Simulation summary

When Br⁻ formation from gaseous C2H5Br by electron-induced ion-pair dissociation, leaving C2H5⁺ (parent molecule: bromoethane) is calculated with CCSD(T)//ωB97X-D3(BJ) (remark: not checked against measurements), the thermochemical threshold energy at 0 K is 7.77 eV.
We ran PBE0-D3(BJ)//ωB97X-D3(BJ) on the gas-phase dissociative electron attachment e⁻ + BCl(OEt) → B(OEt)⁻ (as loosely held pieces) + Cl (remark: not checked against measurements) and found that its thermochemical threshold energy at 0 K is 2.58 eV.
We ran ωB97M-V//ωB97X-D3(BJ) on the gas-phase ion-pair formation e⁻ + nBuSH → CH3CH2CH2CHSH⁺ + H⁻ + e⁻ (parent molecule: 1-butanethiol) (remark: not checked against measurements) and found that its thermochemical threshold energy at 0 K is 9.84 eV.
When the gas-phase dissociative ionization e⁻ + GaMe(NH2)2 → GaMe(NH2)⁺ + NH2 + 2 e⁻ is calculated with B2GP-PLYP-D3(BJ)//ωB97X-D3(BJ) (remark: not checked against measurements), the thermochemical threshold energy at 0 K is 10.11 eV.